We ran PBEsol+DMFT on a (100)-oriented NiIr2Fe surface in #119 (3.6 Å slab) and found that its largest lasting moment of a d shell in the paramagnet is 2.733 μB and its largest instantaneous moment of a d shell is 2.904 μB.
We ran DFT (r2SCAN) on the point defect Au_Mg in magnesium hexafluorotitanate in #225 (sublattice concentration 1/8) and found that its substitution energy is 9.5 eV.
We ran HSE03 on Cd6TeSe5 in #1 (remark: doubtful: it includes the strain energy of another functional's geometry) and found that its energy of mixing from CdTe and CdSe in the P3121 structure is 8.854 meV/atom.
We ran DFT (r2SCAN) on Sc2RbF7 in #65 and found that its formation energy is -4.1 eV/atom.
We ran DFT (PBEsol) on a (100)-oriented InTi3 surface in #139 (4.0 Å slab) and found that its density of states within about 0.2 eV of the Fermi level is 1.399 states/eV per atom.
When the (11-20) surface of Ba2Au2SnAs in P-6m2 (9.2 Å film) is calculated with hybrid DFT (HSE06), the density of states within about 0.2 eV of the Fermi level is 0.545 states/eV per atom.
When a (001)-oriented Sn2Ca4N surface in #141 (7.2 Å slab) is calculated with DFT (r2SCAN) (remark: doubtful), the density of states within about 0.2 eV of the Fermi level is 0.609 states/eV per atom.
When a film with its surfaces parallel to the (110) planes of SnPd (around 10 angstroms thick, outermost tin swapped out for silicon) is calculated with DFT (PBEsol), the density of states within about 0.2 eV of the Fermi level is 0.345 states/eV per atom.
We ran hybrid DFT (HSE06) on the (110) surface of LaZnAl in Pnma (7.9 Å film) and found that its work function is 3.0 eV.
We ran PET-OMat-S (machine-learned potential) on FeCu3Sb4Te4 in Pm (remark: not the ground state) and found that its formation energy is 0.0 eV/atom.
When the (110) surface of TaMnRuGa in F-43m (4.3 Å film) is calculated with DFT (PBEsol), the magnetic moment is 0.6 μB/atom.
When Se substituting for N in MoN2 in P-6m2 (1 in 36) is calculated with DFT (LDA) (remark: doubtful: it includes the strain energy of another functional's geometry), the substitution energy is 5.7 eV.
When Sn substituting for In (site 2 of 2) in Mg12PtIn3 in P4/mmm (1 in 6) is calculated with optB86b-vdW, the density of states within about 0.4 eV of the Fermi level is 0.412 states/eV per atom.
We ran PET-OMAD-S (machine-learned potential) on GaAl2Zn3Au3Ti3 in #2 and found that its volume is 15 Å³/atom.
We ran DFT (r2SCAN) on Au3Cu in P63/mmc and found that its formation energy is 0.0 eV/atom. In the lab, Au3Cu (phase not stated) shows a formation enthalpy of -16.1 kJ/mol (298 K).
When Au3AgCa2Si2S8 in #3 is calculated with DFT (PBEsol), the electron effective mass is 0.30 m_e.
We ran DFT (r2SCAN) on a (11-20)-oriented Ni4PdCo surface in #156 (3.8 Å slab) and found that its magnetic moment is 0.9 μB/atom.
When ordered Mg0.25Cd0.75Se in #215 is calculated with DFT (LDA), the calculated band gap is 0.9 eV.
We ran DFT (r2SCAN) on the point defect Bi_Si in beta-cristobalite silica in #122 (x_Bi = 12.5%) and found that its net spin moment of the cell is 1 μB and its largest spin moment on one atom is 0.167 μB.
When the point defect Pt_Ag (4-fold site) in Ag2SiS3 in #14 (sublattice concentration 1/8) is calculated with DFT (r2SCAN), the lattice constant a is 6.578 Å, the lattice constant b is 6.763 Å, the lattice constant c is 12.72 Å, the mean distance from the doped site to its 4 nearest neighbours is 2.423 Å and the change in volume per atom is -1.322 %.
We ran PBEsol+SOC on a (0001) film of Pt3Au2 (about 12 Å thick ({111} on the underlying cubic axes)) and found that its calculated band gap is 0.0 eV.
When the (10-10) surface of SrPdIn in P-62m (13.0 Å film) is calculated with PET-MAD-S 1.6 (machine-learned potential), the surface energy is 0.8 J/m2.
We ran DFT (r2SCAN) on CdAg3 in #221 and found that its lattice constant a is 4.159 Å, its density is 10.06 g/cm³, its mean distance to the nearest neighbour is 2.941 Å and its mean distance from Ag to its 12 nearest neighbours is 2.941 Å.
When a (001)-oriented VTaSi surface in #62 (15.7 Å slab) is calculated with HSE12s, the calculated band gap is 0.0 eV.